[RPBE] Au in Fm-3m, cubic (remark: not checked against measurements): (ħω_p)² = 74.6 eV²
[B3LYP-D4/C-PCM] Ge-Si bond oxidation in an aqueous medium with HO2⁻ as the oxidant (SiGe represented by a GeHF2-SiH3 cluster), reactants plus 3 explicit H2O, etchant conc. 1 M, multistep oxidative route (remark: this method missed its lab check; ωB97M-V's barriers for Ge and SiGe are far above those from measured etch rates): Gibbs free energy at 25 °C of the upper point relative to the lower point (points taken from the ωB97M-V barrier) = 61.5 kJ/mol
[RPBE//rev-vdW-DF2] the reaction cyclo[CCCH2CH2CCCH2CH]* + O* → cyclo[CCCH2CHCCCHCH2]* + OH* on Rh(211): ΔE‡ from the separately adsorbed reactants = 1.53 eV
[PBEsol] Al5Mo in R-3c, jump of one host Al atom into a neighboring Al vacancy, 2.79 Å jump with fractional vector -0.66, -0.34, 0, from the 18e Al site to an equivalent one (remark: not checked against measurements): migration energy Em = 0.46 eV
[HSE06 (relaxed in HSE06)] an interstitial O2 molecule in amorphous In-Zn oxide (In:Zn = 1:2), at a site beside a void where it rests at charge 0 as a triplet O2 molecule, with O bonded to no metal, and O bonded to Zn at 2.34 Å, Zn at 2.44 Å, Fermi level at the conduction band minimum, against O2 gas (remark: a learned potential made the glass; not checked against measurements, and a related check on crystals missed; without dispersion; one site in one model; includes a lasting rearrangement of the glass): ΔEf (charge 0) = 1.47 eV
[PBEsol + Boltzmann transport with a constant relaxation time] Na3AgIn2 in Fd-3m, r2SCAN structure (remark: the same calculation in r2SCAN missed its lab check on Hall coefficients for a constant mean free path; may not be converged): ordinary RH (295 K, B → 0) = 10.6 ×10⁻¹⁰ m³/C
[transition-state theory on ωB97M-V//r2SCAN+rVV10] amorphous Si3N4 with 4.3 NH2 and 4.3 NH per 100 Å² of surface, reaction N-H* + Hf(NMe2)4 → N-Hf(NMe2)3* + HNMe2 (Hf(NMe2)4 = tetrakis(dimethylamido)hafnium) at a full inhibitor layer of acetic acid (bound by AcOH + NH2* → C2H3O2* + NH3; 4.3 per nm²), surface cell area 1.16 nm², p = 10 Pa (remark: not checked against measurements; its edge-sharing tetrahedra may be unusually reactive; one patch of a glass that a learned potential made; the slab has a lower form; with estimated vibrations): Arrhenius activation energy of the reaction from the adsorbed state at 250 °C = 1.32 eV, log k (base 10, k in s⁻¹) for the surface reaction from the adsorbed state at 250 °C = -3.6, log10 of the reverse rate constant in s⁻¹ at 250 °C = 6.8, log10 of the fraction of impinging molecules that react at 250 °C = -14.3
[rev-vdW-DF2] *CCCCHO → *CCCCO + *H over Ru(10-11) (remark: this method missed its lab check): reaction barrier measured from the adsorbed reactant = 0.80 eV
[r2SCAN] InGaZnO4 (amorphous, low density, 4.75 g/cm³), Ga atom (bonded to 4 O; 2.95 Å from the defect) at interstitial H (charge -1; as a hydroxyl; nearest metals Zn at 2.6 Å, In at 2.7 Å, Ga at 2.7 Å, Zn at 2.8 Å and Ga at 2.9 Å) (remark: not checked against measurements; a learned potential made the glass; metals trap two of the electrons, and in HSE06 such forms are almost never as stable as charge +1; includes a lasting rearrangement of the glass; without the cell's charged background, about 0.2 eV higher per unit of positive charge; with the core hole its sign may differ): initial-state Ga 1s core-level shift (CLS) from the mean Ga binding energy in the defect-free film = -0.10 eV, defect-induced initial-state shift in the Ga 1s binding energy of the same atom = -0.20 eV
[PBE0-D3(BJ)//ωB97X-D3(BJ)] gaseous CuCp(py), name: (cyclopentadienyl)(pyridine)copper (remark: not checked against measurements): vertical electron affinity = 0.19 eV, adiabatic EA = 0.60 eV, vertical electron detachment energy of the anion = 0.79 eV
[HSE06] monoclinic HfO2 in P21/c, monoclinic, Hf_i, charge +3, spin 1/2, about C1 symmetry, nucleus: Hf with 7 O at 2.06 to 2.19 Å, 3.28 Å from the atom with the most spin (remark: hardly checked against measurements for such a metal; the orbital term is left out, and may be large; the isotropic part lacks core polarization): smallest-magnitude principal value of the ¹⁷⁷Hf hyperfine tensor = 5.92 MHz, intermediate-magnitude principal value of the ¹⁷⁷Hf hyperfine tensor = 6.03 MHz, principal component of A(¹⁷⁷Hf) with the largest absolute value = 6.59 MHz
[ωB97X-D3(BJ)] gas-phase reaction MoOCl4 + SiCl(OSiH3)3 → Mo(OSi(OSiH3)3)Cl5, second reactant: a molecular model of a chloride; surface modeled: silica: silicon–chlorine distance across the broken bond in the product = 5.44 Å, Mayer bond order (MBO) of the cleaved Si–Cl bond in the product = 0.00, r(Mo–Cl) for the bond formed in the product = 2.27 Å, BO_Mayer(Mo–Cl) of the new bond in the product = 1.20, r(Si–O) for the bond formed in the product = 1.69 Å, BO_Mayer(Si–O) of the new bond in the product = 0.86